Crystal, Space group, Method, Result
Zn₄Sb₃Te, I4̄2m, r2SCAN+rVV10, width of the clear window above the lowest plasmon 0.00 eV; width of the hyperbolic range of photon energy 0.00 eV; chroma C* 49; lightness L* 66; redness a* 21; yellowness b* 44
PtAu₂Al₆, P3̄m1, DFT (r2SCAN), width of the clear window above the lowest plasmon 0.00 eV; width of the hyperbolic range of photon energy 0.00 eV; chroma C* 60; lightness L* 87; redness a* -1; yellowness b* 60
Sc₁₈CO₆N₁₁, Pmm2, DFT (r2SCAN), width of the clear window above the lowest plasmon 0.43 eV; width of the hyperbolic range of photon energy 0.00 eV; chroma C* 21; lightness L* 33; redness a* 0.00; yellowness b* -21
GaV₂O₄, I4₁/amd, DFT (r2SCAN), width of the clear window above the lowest plasmon 1.22 eV; chroma C* 5; lightness L* 48; redness a* -2; yellowness b* -4; least plasma energy over polarisations 0.24 eV
CaHf₂N₃, Pnma, DFT (r2SCAN), width of the clear window above the lowest plasmon 0.67 eV; width of the hyperbolic range of photon energy 0.00 eV; chroma C* 39; lightness L* 46; redness a* 39; yellowness b* 3
CuRe₂O₆, Immm, DFT (r2SCAN), width of the clear window above the lowest plasmon 0.00 eV; width of the hyperbolic range of photon energy 0.00 eV; chroma C* 22; lightness L* 74; redness a* 5; yellowness b* 21
Lu₅Zr₂TiN₈, C2/m, DFT (r2SCAN), width of the clear window above the lowest plasmon 0.00 eV; width of the hyperbolic range of photon energy 0.00 eV; chroma C* 21; lightness L* 42; redness a* 7; yellowness b* -20
Ca₅BiO₅, P4/mmm, DFT (r2SCAN), width of the clear window above the lowest plasmon 2.08 eV; width of the hyperbolic range of photon energy 2.34 eV; chroma C* 42; lightness L* 84; redness a* -12; yellowness b* 40
Ba₂NbO₄, I4/mmm, DFT (r2SCAN), width of the clear window above the lowest plasmon 2.44 eV; width of the hyperbolic range of photon energy 0.38 eV; chroma C* 13; lightness L* 31; redness a* -1; yellowness b* -13
SnW₃O₉, P6/mmm, DFT (r2SCAN), width of the clear window above the lowest plasmon 0.86 eV; width of the hyperbolic range of photon energy 1.23 eV; chroma C* 29; lightness L* 67; redness a* -8; yellowness b* 28
NbWO₄, Cmmm, DFT (r2SCAN), width of the clear window above the lowest plasmon 0.78 eV; width of the hyperbolic range of photon energy 0.86 eV; chroma C* 11; lightness L* 70; redness a* 6; yellowness b* 10
Sb₂O₃F₃, R32, DFT (r2SCAN), width of the clear window above the lowest plasmon 1.76 eV; width of the hyperbolic range of photon energy 0.20 eV; chroma C* 49; lightness L* 34; redness a* 41; yellowness b* 28
LiMg2SbP, P3m1, DFT (r2SCAN), width of the clear window above the lowest plasmon 0.00 eV; width of the hyperbolic range of photon energy 0.00 eV; chroma C* 20; lightness L* 46; redness a* 12; yellowness b* -16
CsBa₅Ta₄Nb₂O₁₈, Pmmm, DFT (r2SCAN), width of the clear window above the lowest plasmon 2.82 eV; width of the hyperbolic range of photon energy 0.00 eV; chroma C* 73; lightness L* 41; redness a* 68; yellowness b* 26
Sr4TiTa3O12, Cmmm, DFT (r2SCAN), width of the clear window above the lowest plasmon 2.92 eV; width of the hyperbolic range of photon energy 0.00 eV; chroma C* 74; lightness L* 42; redness a* 64; yellowness b* 36
Ga₂TaO₃, P3̄1m, r2SCAN+rVV10, width of the clear window above the lowest plasmon 0.00 eV; width of the hyperbolic range of photon energy 2.53 eV; chroma C* 4; lightness L* 83; redness a* -1; yellowness b* 4